Calculations on an O atom (bonded to 2 Ga and 1 Zn; 2.82 Å from the defect) at an O vacancy holding one H (charge +1; as H on metal; the missing O was bonded to 2 Ga and 1 Zn; nearest metals Ga at 1.7 Å, Ga at 1.9 Å, Zn at 2.3 Å, Ga at 3.6 Å and In at 3.8 Å) in InGaZnO4 (amorphous, low density, 4.75 g/cm³) with r²SCAN (remark: such values missed their lab check; a learned potential made the glass) yield an electric quadrupole coupling constant C_Q of the O-17 nucleus of 5.52 MHz and an electric field gradient asymmetry parameter of 0.32.